Computed values

compound & space group & system & method & remark & result \\
\hline
Ba2GeS4 & Pnma, No. 62 & mobile electrons & HSE06 + SOC & - & thermoelectric power at 900 K and a carrier density of 1e+18 cm⁻³ -638 uV/K; thermoelectric power at 900 K and a carrier density of 1e+19 cm⁻³ -441 uV/K; thermoelectric power at 900 K and a carrier density of 1e+20 cm⁻³ -249 uV/K; thermoelectric power at 900 K and a carrier density of 1e+21 cm⁻³ -91 uV/K \\
double perovskite Ba2YSbO6 & Fm-3m & electrons & r²SCAN + SOC & - & thermoelectric power at 900 K and a carrier density of 1e+18 cm⁻³ -624 uV/K; thermoelectric power at 900 K and a carrier density of 1e+19 cm⁻³ -428 uV/K; thermoelectric power at 900 K and a carrier density of 1e+20 cm⁻³ -250 uV/K; thermoelectric power at 900 K and a carrier density of 1e+21 cm⁻³ -112 uV/K \\
MgSrBaP2 & Cmc2_1, No. 36 & holes & r²SCAN + SOC & - & thermoelectric power at 900 K and a carrier density of 1e+18 cm⁻³ 694 uV/K; thermoelectric power at 900 K and a carrier density of 1e+19 cm⁻³ 499 uV/K; thermoelectric power at 900 K and a carrier density of 1e+20 cm⁻³ 304 uV/K; thermoelectric power at 900 K and a carrier density of 1e+21 cm⁻³ 130 uV/K \\
CdAg2O4 & I4_1/amd, No. 141 & holes & r²SCAN + SOC & The undoped crystal's own electrons and holes change the coefficient by 10 μV/K or more up to 10¹⁸ per cm³ at 600 K and up to 10²⁰ at 900 K, and the second set's often at heavier doping and lower temperature too. Those values, of which some even have their sign reversed, hang on the gap, and on giving electrons and holes the same relaxation time. r2SCAN usually makes a gap too narrow. HSE06 gives these bands a gap of 1.99 eV & thermoelectric power at 900 K and a carrier density of 1e+18 cm⁻³ -170 uV/K; thermoelectric power at 900 K and a carrier density of 1e+19 cm⁻³ 145 uV/K; thermoelectric power at 900 K and a carrier density of 1e+20 cm⁻³ 451 uV/K; thermoelectric power at 900 K and a carrier density of 1e+21 cm⁻³ 268 uV/K \\
InTa3O9 & P21/m & holes & HSE06 + SOC & - & thermoelectric power at 900 K and a carrier density of 1e+18 cm⁻³ 841 uV/K; thermoelectric power at 900 K and a carrier density of 1e+19 cm⁻³ 643 uV/K; thermoelectric power at 900 K and a carrier density of 1e+20 cm⁻³ 444 uV/K; thermoelectric power at 900 K and a carrier density of 1e+21 cm⁻³ 248 uV/K \\
Ir5Hf3B2 & P4/mbm, No. 127 & mobile electrons & r²SCAN + SOC & The undoped crystal's own electrons and holes change the coefficient by 10 μV/K or more up to 10²¹ per cm³ at 300 K, up to 10²¹ at 600 K and up to 10²¹ at 900 K, and the second set's often at heavier doping and lower temperature too. Those values hang on the overlap, and on giving electrons and holes the same relaxation time. r2SCAN can close a real gap. HSE06 gives these bands no gap & thermoelectric power at 900 K and a carrier density of 1e+18 cm⁻³ -4 uV/K; thermoelectric power at 900 K and a carrier density of 1e+19 cm⁻³ -4 uV/K; thermoelectric power at 900 K and a carrier density of 1e+20 cm⁻³ -3 uV/K; thermoelectric power at 900 K and a carrier density of 1e+21 cm⁻³ -3 uV/K \\
SrSi2O5 & Cmce, No. 64 & holes & r²SCAN + SOC & - & thermoelectric power at 900 K and a carrier density of 1e+18 cm⁻³ 773 uV/K; thermoelectric power at 900 K and a carrier density of 1e+19 cm⁻³ 575 uV/K; thermoelectric power at 900 K and a carrier density of 1e+20 cm⁻³ 377 uV/K; thermoelectric power at 900 K and a carrier density of 1e+21 cm⁻³ 187 uV/K \\
Bi2P4O13 & C2/c, No. 15 & mobile electrons & HSE06 + SOC & - & thermoelectric power at 900 K and a carrier density of 1e+18 cm⁻³ -751 uV/K; thermoelectric power at 900 K and a carrier density of 1e+19 cm⁻³ -552 uV/K; thermoelectric power at 900 K and a carrier density of 1e+20 cm⁻³ -354 uV/K; thermoelectric power at 900 K and a carrier density of 1e+21 cm⁻³ -158 uV/K \\
GeAs2O7 & P-1 & electrons & HSE06 + SOC & - & thermoelectric power at 900 K and a carrier density of 1e+18 cm⁻³ -531 uV/K; thermoelectric power at 900 K and a carrier density of 1e+19 cm⁻³ -334 uV/K; thermoelectric power at 900 K and a carrier density of 1e+20 cm⁻³ -153 uV/K \\
SnMg2GeP4 & I-4, No. 82 & holes & HSE06 + SOC & - & thermoelectric power at 900 K and a carrier density of 1e+18 cm⁻³ 714 uV/K; thermoelectric power at 900 K and a carrier density of 1e+19 cm⁻³ 517 uV/K; thermoelectric power at 900 K and a carrier density of 1e+20 cm⁻³ 323 uV/K; thermoelectric power at 900 K and a carrier density of 1e+21 cm⁻³ 151 uV/K \\
CuLaS2 & P2_1/c, No. 14 & mobile electrons & HSE06 + SOC & - & thermoelectric power at 900 K and a carrier density of 1e+18 cm⁻³ -643 uV/K; thermoelectric power at 900 K and a carrier density of 1e+19 cm⁻³ -446 uV/K; thermoelectric power at 900 K and a carrier density of 1e+20 cm⁻³ -262 uV/K; thermoelectric power at 900 K and a carrier density of 1e+21 cm⁻³ -124 uV/K \\
weberite-type NbLa3O7 & Pnma, No. 62 & holes & r²SCAN + SOC & - & thermoelectric power at 900 K and a carrier density of 1e+18 cm⁻³ 765 uV/K; thermoelectric power at 900 K and a carrier density of 1e+19 cm⁻³ 566 uV/K; thermoelectric power at 900 K and a carrier density of 1e+20 cm⁻³ 368 uV/K; thermoelectric power at 900 K and a carrier density of 1e+21 cm⁻³ 172 uV/K \\
CaPO3F·2H2O & P-1, No. 2 & mobile electrons & r²SCAN + SOC & - & thermoelectric power at 900 K and a carrier density of 1e+18 cm⁻³ -555 uV/K; thermoelectric power at 900 K and a carrier density of 1e+19 cm⁻³ -358 uV/K; thermoelectric power at 900 K and a carrier density of 1e+20 cm⁻³ -173 uV/K \\
YSeO3F & P2_1/m, No. 11 & mobile electrons & HSE06 + SOC & - & thermoelectric power at 900 K and a carrier density of 1e+18 cm⁻³ -732 uV/K; thermoelectric power at 900 K and a carrier density of 1e+19 cm⁻³ -534 uV/K; thermoelectric power at 900 K and a carrier density of 1e+20 cm⁻³ -338 uV/K; thermoelectric power at 900 K and a carrier density of 1e+21 cm⁻³ -156 uV/K \\
ZnZr(SO4)3 & R3c & holes & r²SCAN + SOC & The holes are so heavy that they may hop rather than move in bands, which the calculation assumes & thermoelectric power at 900 K and a carrier density of 1e+18 cm⁻³ 817 uV/K; thermoelectric power at 900 K and a carrier density of 1e+19 cm⁻³ 619 uV/K; thermoelectric power at 900 K and a carrier density of 1e+20 cm⁻³ 420 uV/K; thermoelectric power at 900 K and a carrier density of 1e+21 cm⁻³ 220 uV/K \\
sulvanite-type copper vanadium selenide & - & mobile electrons & r²SCAN + SOC & The undoped crystal's own electrons and holes change the coefficient by 10 μV/K or more up to 10¹⁹ per cm³ at 900 K, and the second set's often at heavier doping and lower temperature too. Those values, of which some even have their sign reversed, hang on the gap, and on giving electrons and holes the same relaxation time. r2SCAN usually makes a gap too narrow. HSE06 gives these bands a gap of 1.69 eV & thermoelectric power at 900 K and a carrier density of 1e+18 cm⁻³ 246 uV/K; thermoelectric power at 900 K and a carrier density of 1e+19 cm⁻³ -509 uV/K; thermoelectric power at 900 K and a carrier density of 1e+20 cm⁻³ -425 uV/K; thermoelectric power at 900 K and a carrier density of 1e+21 cm⁻³ -233 uV/K \\
Bi3Sr2 & Pnna, No. 52 & mobile electrons & r²SCAN + SOC & The undoped crystal's own electrons and holes change the coefficient by 10 μV/K or more up to 10²¹ per cm³ at 300 K, up to 10²¹ at 600 K and up to 10²¹ at 900 K, and the second set's often at heavier doping and lower temperature too. Those values hang on the overlap, and on giving electrons and holes the same relaxation time. r2SCAN can close a real gap. HSE06 gives these bands no gap & thermoelectric power at 900 K and a carrier density of 1e+18 cm⁻³ -18 uV/K; thermoelectric power at 900 K and a carrier density of 1e+19 cm⁻³ -18 uV/K; thermoelectric power at 900 K and a carrier density of 1e+20 cm⁻³ -18 uV/K; thermoelectric power at 900 K and a carrier density of 1e+21 cm⁻³ -11 uV/K \\
lithium peroxide (Li2O2) & P-62m, No. 189 & holes & HSE06 + SOC & - & thermoelectric power at 900 K and a carrier density of 1e+18 cm⁻³ 812 uV/K; thermoelectric power at 900 K and a carrier density of 1e+19 cm⁻³ 614 uV/K; thermoelectric power at 900 K and a carrier density of 1e+20 cm⁻³ 416 uV/K; thermoelectric power at 900 K and a carrier density of 1e+21 cm⁻³ 225 uV/K \\
MgBa4Si2N6 & Fddd, No. 70 & mobile electrons & HSE06 + SOC & - & thermoelectric power at 900 K and a carrier density of 1e+18 cm⁻³ -673 uV/K; thermoelectric power at 900 K and a carrier density of 1e+19 cm⁻³ -474 uV/K; thermoelectric power at 900 K and a carrier density of 1e+20 cm⁻³ -279 uV/K; thermoelectric power at 900 K and a carrier density of 1e+21 cm⁻³ -104 uV/K \\
TiBaGeO5 & C2/c, No. 15 & mobile electrons & r²SCAN + SOC & - & thermoelectric power at 900 K and a carrier density of 1e+18 cm⁻³ -768 uV/K; thermoelectric power at 900 K and a carrier density of 1e+19 cm⁻³ -570 uV/K; thermoelectric power at 900 K and a carrier density of 1e+20 cm⁻³ -373 uV/K; thermoelectric power at 900 K and a carrier density of 1e+21 cm⁻³ -186 uV/K \\
Na3H5Se4O16 & P-1, No. 2 & mobile electrons & r²SCAN + SOC & - & thermoelectric power at 900 K and a carrier density of 1e+18 cm⁻³ -580 uV/K; thermoelectric power at 900 K and a carrier density of 1e+19 cm⁻³ -383 uV/K; thermoelectric power at 900 K and a carrier density of 1e+20 cm⁻³ -195 uV/K; thermoelectric power at 900 K and a carrier density of 1e+21 cm⁻³ -53 uV/K \\
PtSeS & P3m1, No. 156 & holes & HSE06 + SOC & - & thermoelectric power at 900 K and a carrier density of 1e+18 cm⁻³ -99 uV/K; thermoelectric power at 900 K and a carrier density of 1e+19 cm⁻³ 258 uV/K; thermoelectric power at 900 K and a carrier density of 1e+20 cm⁻³ 248 uV/K; thermoelectric power at 900 K and a carrier density of 1e+21 cm⁻³ 100 uV/K \\
Sr2Te3O8 & C2/c & electrons & r²SCAN + SOC & - & thermoelectric power at 900 K and a carrier density of 1e+18 cm⁻³ -739 uV/K; thermoelectric power at 900 K and a carrier density of 1e+19 cm⁻³ -540 uV/K; thermoelectric power at 900 K and a carrier density of 1e+20 cm⁻³ -342 uV/K; thermoelectric power at 900 K and a carrier density of 1e+21 cm⁻³ -144 uV/K \\
PdPrP & P6_3/mmc, No. 194 & holes & HSE & - & thermoelectric power at 900 K and a carrier density of 1e+18 cm⁻³ -19 uV/K; thermoelectric power at 900 K and a carrier density of 1e+19 cm⁻³ -19 uV/K; thermoelectric power at 900 K and a carrier density of 1e+20 cm⁻³ -18 uV/K; thermoelectric power at 900 K and a carrier density of 1e+21 cm⁻³ -3 uV/K \\